{"formula": "InAlO3", "sg": "P63/mmc", "case": "-1% biaxial strain in the (0001) plane", "xc": "PBEsol", "electron effective mass [m_0]": 0.27}
{"formula": "Pb₂ZrTiO₆", "sg": "Pmm2", "case": "(010) in-plane biaxial strain of +2.4%, no out-of-plane cell relaxation", "xc": "r²SCAN+rVV10", "remark": "doubtful", "electron effective mass [m_0]": 0.55}
{"formula": "PbTiO₃", "sg": "Pm3̄m", "xc": "r²SCAN+SOC", "remark": "doubtful", "electron effective mass [m_0]": 0.69}
{"formula": "Na₂NiF₆", "sg": "Fm3̄m", "xc": "PW91", "electron effective mass [m_0]": 1.93}
{"formula": "SnSi₃C₄", "sg": "Amm2", "xc": "LDA", "electron effective mass [m_0]": 0.29}
{"formula": "BaSrTi₂O₆", "sg": "P4/mmm", "case": "(110) in-plane biaxial strain of +3.6%, no out-of-plane cell relaxation", "xc": "LDA", "electron effective mass [m_0]": 0.59}
{"formula": "Sr2HfTiO6", "sg": "P4/mmm", "xc": "PBEsol", "remark": "doubtful", "electron effective mass [m_0]": 0.64}
{"formula": "YScTa₂O₈", "sg": "P2", "case": "(001) biaxial strain, ε = -1.6%", "xc": "GLLB-SC", "remark": "doubtful", "electron effective mass [m_0]": 1.85}